First-principles data

HSE06 gives a complex of a magnesium-for-zirconium substitution and a silicon-for-zirconium substitution (MgZr–SiZr) in m-ZrO2 (q = -1, S = 1/2, approximately C1 symmetry) (remark: this charge is never the stable one) a total spin population on the Mg atoms of 0.00 electrons, a total spin population on the O atoms of 1.03 electrons, a total spin population on the Si atoms of 0.00 electrons and a total spin population on the Zr atoms of -0.03 electrons.

DD-PBE0 on HSE06 geometries gives N on O's site next to Na on Mg's site in MgO [Fm-3m] (charge 0, spin 1, about C2v symmetry) a total spin population on the Mg atoms of 0.05 electrons, a total spin population on the N atoms of 1.63 electrons, a total spin population on the Na atoms of 0.02 electrons and a total spin population on the O atoms of 0.29 electrons.